Relaxed structures from a DFT study of these cases:
- an O vacancy with added NH near the interface of amorphous SiO2 on amorphous InGaZnO4
- an O vacancy near the interface of amorphous SiO2 on amorphous InGaZnO4

They can include metastable forms and reference structures, such as a clean host or a free molecule. Learned potentials proposed many of the starting structures, and made any amorphous part.

A periodic cell (Ga20HIn20NO149Si35Zn20, charge +1, net moment 1 μB), relaxed in r2SCAN:
246
Lattice="11 0 0 0 11 0 0 0 26.3236" pbc="T T T"
O 9.961 0.569 0.032
O 4.854 10.241 0.073
O 4.641 2.58 0.16
O 6.56 4.447 0.151
O 7.749 9.977 0.186
O 7.027 1.761 0.33
O 1.565 7.483 0.548
Zn 9.014 2.08 0.601
Zn 0.367 5.859 0.614
Ga 6.372 0.113 0.772
O 2.184 10.438 0.845
N 2.299 2.692 0.891
In 5.492 5.975 1.135
O 9.45 6.059 1.057
O 6.774 7.548 1.113
O 10.111 9.167 1.169
In 8.752 7.725 1.938
Ga 0.965 8.784 1.922
In 1.896 1.052 2.229
O 8.992 3.179 2.161
Zn 2.649 4.043 2.323
O 0.849 4.849 2.3
O 6.048 10.797 2.517
O 4.228 5.314 2.61
Zn 4.582 9.432 2.739
Ga 10.562 3.639 2.949
O 2.682 8.501 2.874
O 5.936 2.821 3.103
O 10.876 7.573 3.106
O 0.742 10.327 3.148
O 0.393 2.055 3.34
O 3.483 10.986 3.361
Zn 7.793 2.473 3.478
O 3.101 2.628 3.605
O 8.125 8.609 3.696
Ga 5.471 4.45 3.807
Zn 3.583 7.018 3.799
O 6.903 5.612 3.875
Zn 7.348 10.322 3.947
Zn 0.614 5.982 4.037
In 4.997 1.236 4.067
O 5.093 8.191 4.222
Ga 2.214 9.908 4.214
O 8.526 0.844 4.277
O 10.218 4.532 4.57
In 10.623 0.64 4.693
Zn 6.782 7.409 4.844
O 2.36 6.059 4.876
In 9.881 8.239 4.854
Ga 2.536 2.226 5.305
O 6.059 10.865 5.305
O 1.744 0.567 5.447
O 7.201 3.126 5.542
O 4.715 4.591 5.467
In 8.252 4.951 5.452
O 2.662 8.999 5.718
O 8.512 6.971 5.823
O 10.649 9.851 5.791
O 4.257 1.92 5.994
Zn 4.965 9.289 6.006
O 0.154 6.983 6.076
Ga 3.104 5.005 6.294
In 7.926 1.282 6.418
O 10.098 1.865 6.352
O 1.813 3.583 6.363
Zn 10.808 3.674 6.38
Ga 1.828 7.573 6.555
Ga 5.559 3.49 6.769
O 6.171 7.942 6.948
O 9.399 4.79 7.304
In 1.982 10.496 7.31
O 2.976 6.428 7.421
O 8.182 10.461 7.368
Ga 9.993 6.605 7.532
O 6.594 4.903 7.612
O 4.199 10.14 7.62
Ga 4.494 0.953 7.735
O 6.126 1.82 7.653
Zn 10.039 9.827 7.665
O 3.978 3.944 7.93
Ga 7.493 8.83 7.876
O 2.721 1.292 8.216
O 1.502 8.617 8.174
O 9.196 8.111 8.253
Zn 10.345 1.666 8.409
Zn 5.653 6.604 8.372
O 0.297 0 8.505
O 8.473 2.232 8.469
Ga 2.364 3.062 8.478
Ga 7.928 4.038 8.633
O 0.524 3.25 8.792
O 0.359 6.135 8.768
In 2.266 6.969 9.411
Ga 6.784 1.49 9.455
O 4.329 7.631 9.483
O 6.842 9.13 9.589
O 5.002 0.718 9.72
Ga 10.75 4.679 9.693
In 4.752 9.604 9.793
O 6.599 3.325 9.937
Zn 4.81 4.114 9.878
O 8.92 4.93 9.934
Zn 0.892 9.669 10.035
O 3.107 3.047 10.264
O 6.262 6.115 10.407
O 3.453 5.568 10.585
O 2.814 10.125 10.743
O 7.653 0.714 10.866
In 8.335 9.649 10.939
O 10.281 10.357 10.881
In 3.103 1.135 10.989
O 1.362 8.011 11.082
Ga 7.902 5.865 11.229
O 0.52 4.996 11.338
Ga 4.76 6.737 11.315
O 9.748 2.543 11.422
Zn 2.34 4.277 11.548
O 8.937 7.325 11.66
Ga 10.55 0.922 11.856
In 7.725 2.661 11.855
O 1.248 1.629 11.977
O 4.764 8.524 12.012
O 5.686 2.515 12.341
In 0.124 6.927 12.359
Zn 10.556 3.855 12.625
O 7.581 4.658 12.586
In 2.689 8.946 12.729
O 7.575 9.501 12.867
O 3.58 1.111 13.059
O 4.561 5.736 13.057
O 9.905 0.08 13.435
O 2.181 6.884 13.382
Si 5.086 1.542 13.528
O 2.445 4.185 13.472
Ga 5.753 9.204 13.522
O 10.21 5.52 13.639
Zn 8.505 7.904 13.561
O 5.913 0.145 13.656
O 10.399 8.414 13.694
O 1.361 10.189 13.73
Zn 7.891 0.211 13.83
In 5.933 4.231 13.901
Si 3.112 5.643 13.887
In 1.889 2.045 14.009
O 8.202 2.125 14.032
O 10.845 2.706 14.148
Si 10.834 9.909 14.141
O 6.62 7.728 14.363
O 4.07 9.208 14.486
O 5.068 2.541 14.771
Si 9.457 2.575 14.991
Si 9.757 5.479 15.192
O 8.651 6.674 15.408
O 6.368 5.292 15.542
O 3.451 5.669 15.467
O 9.09 4.055 15.552
Si 6.994 6.733 15.606
O 10.409 10.049 15.714
O 2.064 2.02 15.992
O 0.055 5.715 16.109
Si 4.046 9.675 16.059
O 9.721 1.571 16.226
O 5.396 10.542 16.257
O 7.913 10.766 16.384
O 2.751 10.526 16.474
Si 9.516 0.023 16.638
O 4.42 3.731 17.018
Si 3.622 5.109 16.983
O 6.64 7.433 17.014
Si 2.467 0.995 17.14
O 4.186 8.432 17.067
Si 6.532 0.163 17.196
O 6.324 1.76 17.331
O 2.124 4.924 17.588
Si 0.621 5.51 17.597
Si 5.249 7.498 17.846
Si 4.987 2.516 17.886
O 3.801 1.418 17.984
O 4.472 6.095 17.954
O 1.285 0.872 18.242
O 9.894 10.774 18.178
O 0.626 6.986 18.267
O 10.649 4.529 18.446
O 6.532 10.519 18.684
Si 10.917 0.687 19.052
O 10.117 2.073 19.297
O 5.42 3.097 19.346
O 5.726 8.079 19.29
O 2.65 8.159 19.553
Si 10.43 3.584 19.732
Si 1.243 7.364 19.695
Si 5.912 9.6 19.852
O 4.401 10.015 20.296
O 3.206 3.903 20.489
O 1.518 6.008 20.523
O 0.233 8.335 20.504
O 0.221 10.986 20.469
Si 4.803 3.849 20.615
O 0.738 3.509 20.666
O 9.256 4.188 20.689
O 5.271 5.396 20.774
Si 3.375 8.883 20.814
Si 1.87 4.547 21.09
O 6.789 9.707 21.201
Si 0.637 9.687 21.314
O 4.089 7.712 21.697
O 2.22 9.631 21.664
O 5.198 3.044 21.962
Si 5.048 6.446 21.981
Si 8.94 3.915 22.245
O 7.806 2.78 22.336
O 6.522 6.977 22.327
O 1.977 4.721 22.696
O 10.875 9.71 22.724
Si 6.802 10.281 22.727
O 6.147 0.761 22.792
Si 6.34 2.35 22.846
O 8.959 7.874 22.848
O 8.423 5.266 23.015
O 10.261 3.477 23.077
O 8.379 10.458 23.098
Si 7.841 6.772 23.186
O 4.43 5.62 23.262
Si 9.481 9.319 23.383
O 6.083 9.325 23.797
Si 3.008 5.104 23.858
O 6.175 2.891 24.371
Si 10.518 3.57 24.675
O 2.433 6.344 24.742
O 3.155 3.746 24.753
O 7.478 6.825 24.793
O 9.727 9.223 24.975
O 2.897 9.069 25.117
O 3.123 0.915 25.184
O 0.601 2.44 25.16
O 10.844 5.052 25.228
H 0.202 1.575 25.391
O 9.041 3.29 25.378
In 6.211 8.466 25.603
Si 3.17 2.465 25.744
In 8.504 5.272 25.782
Si 2.784 7.559 25.754
Si 3.241 10.45 25.938
Si 6.123 2.943 25.966
O 4.335 7.274 26.274
Si 9.421 10.073 26.313

A periodic cell (Ga20HIn20NO149Si35Zn20, charge +1, net moment 1 μB), relaxed in r2SCAN:
246
Lattice="11 0 0 0 11 0 0 0 26.3236" pbc="T T T"
O 4.433 2.616 0.088
O 6.498 4.416 0.055
Si 9.406 10.007 0.118
O 7.729 9.934 0.216
O 9.957 0.455 0.421
O 6.948 1.816 0.379
O 1.481 7.597 0.537
Zn 9.011 2.039 0.583
Zn 0.303 5.942 0.616
Ga 6.373 0.125 0.719
N 2.021 2.661 0.799
In 5.31 5.931 0.871
H 1.499 3.51 1.033
O 9.374 5.965 1.044
O 6.629 7.492 1.049
O 2.868 10.696 1.021
O 9.988 8.954 1.239
In 8.522 7.55 1.943
Ga 0.767 8.634 2.058
O 8.955 3.182 2.152
O 0.836 4.797 2.234
In 1.897 1.119 2.281
Zn 4.121 9.686 2.347
O 5.828 10.744 2.417
O 4.326 5.41 2.602
Ga 10.515 3.645 2.934
O 2.564 8.508 2.918
Zn 2.616 4.435 3.01
O 5.897 2.832 3.098
O 0.69 10.324 3.069
O 10.795 7.461 3.2
O 0.357 2.073 3.387
Zn 7.752 2.422 3.404
O 3.369 0.046 3.593
O 3.016 2.653 3.593
O 8.011 8.528 3.7
Ga 5.545 4.51 3.763
Zn 7.171 10.235 3.819
O 6.984 5.631 3.936
Zn 3.605 7.125 3.875
In 4.984 1.25 4.079
O 8.426 0.755 4.164
Zn 0.509 5.96 4.209
Ga 2.075 9.918 4.272
O 5.054 8.226 4.38
In 10.501 0.631 4.637
O 10.195 4.494 4.59
O 2.41 5.749 4.583
Zn 6.706 7.369 4.948
In 9.752 8.225 4.861
Ga 2.469 2.169 5.298
O 6.095 10.916 5.312
O 4.723 4.581 5.427
O 1.586 0.568 5.495
O 7.152 3.09 5.532
In 8.238 4.892 5.493
O 2.497 8.987 5.754
O 10.53 9.842 5.752
O 8.516 6.922 5.921
O 4.188 1.895 5.987
Zn 4.959 9.307 6.015
O 0.139 6.958 6.054
Ga 3.09 4.981 6.245
In 7.806 1.199 6.339
O 9.964 1.827 6.316
O 1.781 3.558 6.353
Zn 10.773 3.595 6.401
Ga 5.542 3.493 6.748
Ga 1.689 7.658 6.705
O 6.181 7.94 7.012
O 9.39 4.745 7.326
O 2.872 6.425 7.321
In 1.947 10.528 7.343
Ga 9.915 6.589 7.508
O 8.114 10.486 7.466
O 6.076 1.832 7.643
O 6.586 4.892 7.605
Zn 9.982 9.868 7.649
O 4.16 10.137 7.593
Ga 4.465 0.949 7.738
O 3.939 3.97 7.896
Ga 7.485 8.825 7.949
O 2.7 1.295 8.243
O 9.207 8.128 8.269
O 1.481 8.654 8.28
Zn 10.263 1.654 8.396
Ga 2.328 3.073 8.447
Zn 5.686 6.588 8.407
O 0.249 0.014 8.501
O 8.42 2.22 8.484
Ga 7.896 4.018 8.649
O 0.334 6.146 8.737
O 0.482 3.243 8.759
Ga 6.774 1.478 9.437
In 2.252 6.927 9.431
O 4.298 7.603 9.458
O 4.989 0.69 9.704
Ga 10.724 4.685 9.663
O 6.822 9.091 9.658
In 4.728 9.578 9.802
O 6.561 3.315 9.937
Zn 4.778 4.088 9.871
O 8.897 4.936 9.927
Zn 0.855 9.651 10.06
O 3.075 3.045 10.237
O 6.259 6.119 10.413
O 3.443 5.546 10.59
O 2.793 10.117 10.738
O 7.621 0.708 10.868
O 10.267 10.363 10.9
In 3.073 1.13 10.968
In 8.317 9.67 10.982
O 1.357 7.992 11.091
Ga 7.896 5.857 11.243
O 0.498 4.994 11.312
Ga 4.752 6.717 11.323
O 9.726 2.537 11.424
Zn 2.307 4.25 11.544
O 8.937 7.311 11.684
Ga 10.539 0.929 11.878
In 7.706 2.634 11.864
O 1.235 1.645 11.973
O 4.756 8.514 11.992
O 5.663 2.521 12.335
In 0.117 6.922 12.37
Zn 10.534 3.86 12.613
O 7.582 4.639 12.588
In 2.682 8.943 12.725
O 7.589 9.502 12.918
O 3.56 1.101 13.036
O 4.555 5.721 13.049
O 2.18 6.88 13.377
O 9.897 0.082 13.455
Si 5.064 1.529 13.509
O 2.435 4.179 13.465
Ga 5.752 9.194 13.506
O 5.904 0.141 13.624
Zn 8.511 7.894 13.578
O 10.247 5.514 13.666
O 10.408 8.418 13.71
O 1.361 10.202 13.716
Zn 7.877 0.201 13.935
In 5.921 4.207 13.897
Si 3.105 5.635 13.88
In 1.884 2.04 14.015
O 8.192 2.127 14.051
O 10.837 2.708 14.133
Si 10.84 9.916 14.148
O 6.585 7.685 14.326
O 4.068 9.211 14.461
O 5.038 2.518 14.76
Si 9.46 2.587 14.992
Si 9.764 5.488 15.211
O 8.638 6.675 15.379
O 6.375 5.259 15.532
O 3.443 5.666 15.457
O 9.098 4.063 15.561
Si 6.977 6.71 15.576
O 10.451 10.069 15.73
O 2.034 2.013 16.003
Si 4.057 9.679 16.034
O 9.749 1.598 16.233
O 0.024 5.748 16.17
O 5.423 10.528 16.218
O 7.942 10.801 16.301
O 2.773 10.54 16.453
Si 9.546 0.049 16.634
O 4.428 3.734 16.989
Si 3.613 5.101 16.972
O 6.628 7.417 16.978
O 4.186 8.431 17.031
Si 6.559 0.173 17.14
Si 2.472 0.994 17.146
O 6.33 1.763 17.288
O 2.119 4.88 17.57
Si 0.632 5.51 17.639
Si 5.242 7.497 17.818
Si 5.001 2.526 17.864
O 4.451 6.102 17.938
O 3.812 1.43 17.973
O 9.876 10.809 18.183
O 1.306 0.825 18.26
O 0.721 6.981 18.312
O 10.656 4.551 18.511
O 6.622 10.512 18.61
Si 10.938 0.662 19.084
O 5.751 8.094 19.24
O 5.463 3.129 19.302
O 10.196 2.072 19.366
O 2.754 8.224 19.538
Si 1.399 7.35 19.716
Si 10.477 3.593 19.798
Si 5.999 9.61 19.791
O 4.512 10.091 20.25
O 1.801 5.985 20.472
O 0.217 10.898 20.474
O 3.284 3.732 20.603
Si 4.885 3.84 20.617
O 0.382 8.251 20.593
O 0.801 3.566 20.703
O 5.201 5.429 20.743
O 9.303 4.156 20.785
Si 3.485 8.966 20.789
Si 1.996 4.529 21.124
O 6.925 9.682 21.103
Si 0.726 9.65 21.353
O 2.324 9.7 21.642
O 4.253 7.827 21.663
O 5.453 3.082 21.919
Si 5.135 6.506 21.947
O 6.68 6.867 22.228
Si 9.076 3.872 22.359
O 7.994 2.696 22.52
Si 6.937 10.233 22.639
O 6.257 0.704 22.715
O 2.076 4.781 22.721
O 0 9.642 22.782
Si 6.471 2.288 22.863
O 9.062 7.833 22.948
O 8.506 10.429 23.027
O 10.452 3.507 23.117
O 8.519 5.21 23.155
Si 7.915 6.74 23.223
O 4.49 5.797 23.277
Si 9.584 9.303 23.433
O 6.254 9.198 23.653
Si 3.042 5.346 23.872
O 6.162 2.764 24.378
O 2.374 6.656 24.579
Si 10.85 3.629 24.691
O 7.479 6.779 24.808
O 3.059 1.056 25.048
O 1.174 2.74 24.971
O 3.272 4.152 24.95
O 9.776 9.303 25.035
O 10.922 5.171 25.212
O 2.777 9.299 25.159
O 9.409 3.213 25.446
In 6.255 8.492 25.534
Si 2.849 2.646 25.563
In 8.54 5.13 25.699
Si 2.68 7.765 25.714
Si 3.408 10.669 25.811
Si 5.943 2.906 25.959
O 5.046 10.37 25.979
O 4.216 7.437 26.247

A periodic cell (Ga20HIn20NO149Si35Zn20, charge +1, net moment 1 μB), relaxed in r2SCAN:
246
Lattice="11 0 0 0 11 0 0 0 26.3236" pbc="T T T"
O 4.769 10.286 0.029
Si 9.335 10.052 0.112
O 7.643 9.927 0.208
O 9.785 0.526 0.438
O 6.765 1.845 0.373
O 4.705 3.701 0.445
Zn 8.855 2.123 0.592
N 2.432 2.452 0.628
Zn 0.451 5.773 0.569
O 1.562 7.451 0.556
Ga 6.295 0.124 0.728
H 3.31 3.034 0.769
O 2.146 10.476 0.815
In 5.393 5.72 0.883
O 9.556 6.018 0.977
O 6.653 7.398 1.131
O 10.011 9.011 1.192
In 8.616 7.542 1.905
Ga 0.895 8.693 1.938
In 1.911 1.048 2.224
O 8.979 3.214 2.179
O 0.958 4.675 2.168
O 6.03 10.772 2.497
O 4.399 5.441 2.709
Zn 4.591 9.393 2.736
Ga 10.601 3.597 2.884
O 2.702 8.466 2.873
Zn 2.711 4.372 2.976
O 10.912 7.471 3.124
O 5.981 2.83 3.168
O 0.726 10.243 3.152
O 0.39 1.993 3.289
O 3.49 10.973 3.368
Zn 7.838 2.445 3.489
O 3.069 2.583 3.574
O 8.121 8.525 3.69
Ga 5.621 4.511 3.813
Zn 3.654 7.025 3.816
Zn 7.379 10.277 3.87
O 7.062 5.636 3.975
In 5.043 1.209 4.058
Zn 0.591 5.954 4.131
Ga 2.227 9.861 4.184
O 8.549 0.795 4.255
O 5.117 8.226 4.305
O 10.307 4.468 4.55
O 2.457 5.685 4.589
In 10.633 0.605 4.668
In 9.913 8.241 4.801
Zn 6.827 7.396 4.919
Ga 2.572 2.168 5.304
O 6.162 10.873 5.304
O 1.735 0.539 5.436
O 4.799 4.568 5.47
In 8.363 4.909 5.476
O 7.273 3.109 5.576
O 2.631 8.988 5.718
O 10.593 9.839 5.813
O 8.658 6.942 5.894
O 4.283 1.867 5.977
O 0.256 6.959 6.021
Zn 5.044 9.306 6.018
O 10.114 1.825 6.341
Ga 3.155 4.966 6.252
In 7.933 1.225 6.388
O 1.87 3.533 6.371
Zn 10.869 3.611 6.392
Ga 1.805 7.66 6.667
Ga 5.636 3.494 6.775
O 6.259 7.923 6.951
O 9.485 4.754 7.32
O 2.97 6.422 7.314
In 2.013 10.525 7.308
Ga 10.004 6.615 7.465
O 8.169 10.498 7.512
O 6.156 1.822 7.65
O 6.658 4.9 7.638
O 4.231 10.126 7.6
Ga 4.54 0.938 7.736
Zn 10.042 9.863 7.696
O 4.022 3.954 7.922
Ga 7.546 8.814 7.924
O 2.771 1.288 8.227
O 1.564 8.652 8.245
O 9.261 8.119 8.278
Zn 10.372 1.667 8.411
Zn 5.73 6.586 8.397
O 0.339 0.01 8.511
O 8.509 2.214 8.478
Ga 2.411 3.063 8.467
Ga 7.972 4.01 8.653
O 0.401 6.161 8.721
O 0.568 3.255 8.781
Ga 6.849 1.448 9.438
In 2.308 6.934 9.419
O 4.357 7.597 9.452
Ga 10.784 4.706 9.646
O 6.86 9.041 9.632
O 5.053 0.679 9.705
In 4.778 9.571 9.799
O 6.639 3.286 9.944
Zn 4.857 4.089 9.886
O 8.955 4.933 9.933
Zn 0.924 9.655 10.05
O 3.15 3.035 10.26
O 6.275 6.072 10.426
O 3.473 5.55 10.591
O 2.85 10.109 10.75
O 7.677 0.671 10.876
O 10.304 10.329 10.874
In 3.135 1.12 10.981
In 8.362 9.605 10.961
O 1.397 7.989 11.087
Ga 7.926 5.841 11.24
O 0.541 4.99 11.309
Ga 4.78 6.704 11.338
O 9.755 2.516 11.411
Zn 2.353 4.251 11.543
O 8.947 7.312 11.669
Ga 10.563 0.901 11.844
In 7.733 2.627 11.858
O 1.265 1.608 11.955
O 4.777 8.493 12.013
O 5.693 2.499 12.347
In 0.147 6.911 12.359
Zn 10.565 3.84 12.59
O 7.599 4.63 12.591
In 2.703 8.93 12.741
O 7.591 9.471 12.89
O 3.59 1.095 13.056
O 4.571 5.708 13.07
O 9.917 0.06 13.424
O 2.195 6.866 13.389
Si 5.095 1.522 13.533
O 2.449 4.167 13.467
Ga 5.764 9.182 13.529
O 5.922 0.124 13.648
O 10.217 5.499 13.618
Zn 8.518 7.874 13.58
O 10.415 8.395 13.694
O 1.368 10.176 13.74
Zn 7.9 0.189 13.83
In 5.951 4.204 13.911
Si 3.118 5.62 13.897
In 1.891 2.023 13.994
O 8.207 2.1 14.027
O 10.85 2.691 14.121
Si 10.838 9.892 14.144
O 6.609 7.701 14.373
O 4.08 9.2 14.491
O 5.082 2.516 14.78
Si 9.47 2.555 14.975
Si 9.761 5.458 15.171
O 8.649 6.651 15.388
O 9.098 4.035 15.534
O 3.442 5.649 15.479
O 6.371 5.264 15.555
Si 6.991 6.709 15.614
O 10.388 10.029 15.712
O 2.079 2.007 15.973
O 0.055 5.708 16.086
Si 4.054 9.673 16.064
O 9.739 1.555 16.21
O 5.394 10.556 16.261
O 7.905 10.775 16.409
O 2.747 10.509 16.475
Si 9.513 0.014 16.644
O 4.382 3.725 17.046
Si 3.598 5.112 17.006
O 6.651 7.405 17.027
Si 2.465 0.985 17.13
O 4.208 8.431 17.071
Si 6.522 0.171 17.217
O 6.311 1.768 17.361
O 2.094 4.965 17.61
Si 0.587 5.548 17.593
Si 4.963 2.511 17.911
Si 5.259 7.491 17.86
O 3.79 1.399 17.988
O 4.467 6.095 17.966
O 1.272 0.887 18.218
O 0.578 7.048 18.214
O 9.899 10.775 18.184
O 10.589 4.592 18.445
O 6.511 10.519 18.701
Si 10.911 0.719 19.042
O 10.095 2.102 19.245
O 5.733 8.076 19.304
O 5.369 3.082 19.381
O 2.613 8.169 19.544
Si 10.359 3.614 19.71
Si 1.173 7.432 19.653
Si 5.895 9.6 19.876
O 4.376 9.995 20.303
O 3.148 4.017 20.421
O 0.238 0.062 20.476
O 1.384 6.064 20.473
O 0.18 8.425 20.458
O 0.676 3.556 20.636
Si 4.733 3.853 20.63
O 9.143 4.155 20.659
O 5.294 5.367 20.822
Si 3.346 8.865 20.818
Si 1.795 4.62 21.03
O 6.755 9.726 21.233
Si 0.613 9.741 21.313
O 4.063 7.681 21.688
O 2.194 9.617 21.67
O 5.003 3.013 21.986
Si 5.034 6.429 22.012
Si 8.847 3.956 22.233
O 7.593 2.975 22.444
O 6.5 6.97 22.384
O 1.904 4.815 22.628
O 10.853 9.79 22.722
O 6.09 0.796 22.799
O 8.934 8.003 22.849
Si 6.771 10.326 22.756
Si 6.16 2.393 22.919
O 10.181 3.415 22.974
O 8.528 5.374 23.017
O 8.349 10.569 23.095
Si 7.862 6.862 23.201
O 4.384 5.6 23.279
Si 9.458 9.445 23.412
Si 2.941 5.072 23.819
O 6.101 9.35 23.839
O 5.877 2.846 24.451
Si 10.564 3.42 24.547
O 3.015 3.618 24.578
O 0.732 2.314 24.797
O 2.389 6.269 24.779
O 7.574 6.898 24.809
O 3.003 0.844 25.01
O 9.711 9.394 25.003
O 2.823 9.035 25.098
Si 2.288 2.307 25.198
O 10.922 4.898 25.155
O 9.15 3.136 25.312
In 8.727 5.26 25.604
In 6.203 8.415 25.633
Si 2.762 7.527 25.738
Si 3.169 10.434 25.884
Si 6.034 3.169 26.019
O 4.317 7.255 26.21
O 6.938 4.51 26.304

A periodic cell (Ga20HIn20NO149Si35Zn20, charge +2), relaxed in r2SCAN:
246
Lattice="11 0 0 0 11 0 0 0 26.3236" pbc="T T T"
O 9.983 0.575 0.054
O 4.842 10.227 0.116
O 4.638 2.59 0.192
O 6.571 4.448 0.159
O 7.759 9.986 0.192
O 7.026 1.765 0.342
O 1.577 7.479 0.549
Zn 9.011 2.079 0.604
Zn 0.375 5.863 0.623
Ga 6.375 0.112 0.775
O 2.159 10.413 0.843
N 2.24 2.689 0.883
In 5.498 5.98 1.121
O 9.455 6.057 1.068
O 6.771 7.563 1.124
O 10.119 9.168 1.168
In 8.754 7.732 1.931
Ga 0.976 8.8 1.901
In 1.875 1.047 2.202
O 9.039 3.159 2.178
Zn 2.665 4.034 2.28
O 0.873 4.866 2.319
O 6.053 10.813 2.527
O 4.231 5.329 2.606
Zn 4.578 9.449 2.711
O 2.691 8.518 2.871
Ga 10.598 3.646 2.965
O 5.962 2.839 3.109
O 10.893 7.589 3.106
O 0.739 10.344 3.15
O 3.478 0.011 3.352
O 0.468 2.095 3.423
Zn 7.811 2.482 3.475
O 3.16 2.669 3.591
O 8.132 8.61 3.701
Ga 5.472 4.464 3.802
Zn 3.599 7.034 3.787
O 6.906 5.627 3.889
Zn 7.361 10.328 3.934
Zn 0.634 6.002 4.027
In 5.008 1.249 4.053
O 5.1 8.225 4.225
Ga 2.221 9.919 4.205
O 8.541 0.851 4.276
O 10.23 4.546 4.579
In 10.63 0.647 4.702
Zn 6.788 7.422 4.843
In 9.893 8.245 4.847
O 2.37 6.106 4.898
Ga 2.522 2.239 5.264
O 6.096 10.903 5.314
In 8.265 4.96 5.441
O 1.747 0.576 5.455
O 4.719 4.605 5.466
O 7.207 3.138 5.561
O 2.654 9.018 5.718
O 8.528 6.979 5.843
O 10.631 9.864 5.803
O 4.242 1.924 5.981
Zn 4.983 9.311 5.992
O 0.157 6.998 6.081
Ga 3.108 5.01 6.292
In 7.897 1.267 6.401
O 10.085 1.87 6.368
O 1.816 3.587 6.352
Zn 10.808 3.682 6.376
Ga 1.844 7.568 6.532
Ga 5.566 3.502 6.759
O 6.177 7.956 6.945
O 9.39 4.792 7.315
In 1.989 10.5 7.302
O 2.984 6.432 7.427
O 8.169 10.488 7.427
Ga 9.977 6.62 7.518
O 6.576 4.909 7.639
O 4.212 10.15 7.609
Ga 4.493 0.964 7.718
O 6.118 1.835 7.656
Zn 10.028 9.837 7.666
O 3.976 3.945 7.924
Ga 7.491 8.836 7.886
O 2.726 1.284 8.25
O 1.508 8.63 8.179
O 9.195 8.125 8.273
Zn 10.335 1.674 8.395
Zn 5.633 6.609 8.35
O 0.296 0.009 8.514
O 8.467 2.232 8.488
Ga 2.363 3.066 8.464
Ga 7.926 4.043 8.63
O 0.524 3.254 8.785
O 0.346 6.15 8.764
In 2.259 6.969 9.399
Ga 6.794 1.482 9.453
O 4.327 7.632 9.482
O 6.837 9.113 9.605
O 5.02 0.711 9.725
Ga 10.744 4.688 9.675
In 4.75 9.604 9.777
Zn 4.815 4.128 9.853
O 8.914 4.922 9.947
O 6.601 3.313 9.956
Zn 0.89 9.65 10.002
O 3.114 3.056 10.257
O 6.245 6.099 10.41
O 3.437 5.578 10.579
O 2.806 10.116 10.726
O 7.664 0.707 10.89
In 3.093 1.13 10.94
In 8.344 9.599 10.939
O 10.283 10.338 10.863
O 1.349 8.016 11.078
Ga 7.889 5.874 11.219
O 0.509 4.993 11.33
Ga 4.747 6.741 11.306
O 9.764 2.535 11.412
Zn 2.338 4.279 11.533
O 8.915 7.342 11.662
Ga 10.555 0.906 11.836
In 7.747 2.684 11.844
O 1.249 1.615 11.959
O 4.755 8.523 12.016
O 5.709 2.516 12.364
In 0.129 6.921 12.361
Zn 10.574 3.85 12.62
O 7.588 4.67 12.588
In 2.683 8.951 12.721
O 7.568 9.494 12.881
O 3.585 1.094 13.02
O 4.548 5.729 13.048
O 9.89 0.066 13.407
O 2.174 6.882 13.374
Si 5.077 1.519 13.515
O 2.428 4.179 13.458
Ga 5.734 9.187 13.531
O 10.218 5.512 13.637
Zn 8.5 7.896 13.58
O 5.913 0.135 13.67
O 10.39 8.41 13.685
O 1.346 10.196 13.719
Zn 7.89 0.213 13.808
In 5.931 4.253 13.877
Si 3.099 5.635 13.883
In 1.888 2.027 13.984
O 8.195 2.119 14.021
O 10.836 2.689 14.131
Si 10.822 9.906 14.136
O 6.613 7.704 14.348
O 4.058 9.205 14.488
O 5.042 2.556 14.735
Si 9.451 2.567 14.984
Si 9.76 5.471 15.192
O 8.646 6.668 15.39
O 9.084 4.048 15.536
O 6.37 5.275 15.537
O 3.447 5.654 15.458
Si 6.99 6.721 15.607
O 10.39 10.049 15.701
O 2.099 2.013 15.961
O 0.046 5.706 16.118
Si 4.035 9.665 16.069
O 9.715 1.564 16.215
O 5.386 10.531 16.257
O 7.901 10.762 16.38
O 2.739 10.517 16.478
Si 9.503 0.018 16.639
O 4.423 3.718 17.001
Si 3.615 5.095 16.979
O 6.628 7.425 17.004
Si 2.463 0.993 17.134
O 4.175 8.417 17.067
Si 6.522 0.153 17.199
O 6.308 1.751 17.318
O 2.119 4.904 17.579
Si 0.617 5.495 17.608
Si 4.98 2.512 17.893
O 4.47 6.079 17.946
Si 5.24 7.487 17.851
O 3.789 1.417 17.985
O 1.257 0.901 18.204
O 9.886 10.77 18.174
O 0.631 6.969 18.276
O 10.646 4.512 18.453
O 6.523 10.514 18.686
Si 10.909 0.687 19.047
O 10.1 2.064 19.307
O 5.418 3.098 19.343
O 5.728 8.071 19.286
O 2.652 8.132 19.568
Si 10.427 3.572 19.746
Si 1.239 7.348 19.71
Si 5.905 9.592 19.857
O 4.393 10.001 20.292
O 0.248 10.978 20.447
O 3.208 3.904 20.484
O 1.499 5.991 20.541
O 0.23 8.329 20.507
Si 4.805 3.85 20.619
O 0.742 3.486 20.67
O 9.261 4.181 20.71
O 5.277 5.396 20.777
Si 3.374 8.867 20.826
Si 1.869 4.53 21.099
O 6.78 9.701 21.206
Si 0.64 9.682 21.311
O 4.099 7.706 21.711
O 2.22 9.616 21.673
O 5.202 3.044 21.963
Si 5.054 6.438 21.992
Si 8.947 3.91 22.266
O 6.529 6.968 22.342
O 7.807 2.782 22.366
O 1.986 4.69 22.705
O 10.866 9.729 22.711
Si 6.792 10.281 22.732
O 6.14 0.762 22.795
Si 6.336 2.349 22.856
O 8.964 7.876 22.857
O 8.439 5.264 23.041
O 10.273 3.468 23.093
O 8.368 10.457 23.106
Si 7.851 6.771 23.197
O 4.436 5.605 23.269
Si 9.48 9.327 23.381
O 6.068 9.332 23.806
Si 3.014 5.089 23.865
O 6.156 2.883 24.385
Si 10.527 3.566 24.689
O 2.433 6.337 24.738
O 3.159 3.742 24.779
O 7.489 6.83 24.806
O 9.739 9.24 24.973
O 2.902 9.064 25.116
O 3.132 0.91 25.215
O 0.61 2.421 25.172
O 10.857 5.043 25.245
H 0.2 1.57 25.448
O 9.049 3.286 25.389
In 6.215 8.465 25.602
Si 2.789 7.551 25.745
Si 3.168 2.463 25.774
In 8.517 5.274 25.783
Si 3.237 10.438 25.947
Si 6.121 2.947 25.979
O 4.341 7.269 26.263
Si 9.431 10.08 26.314
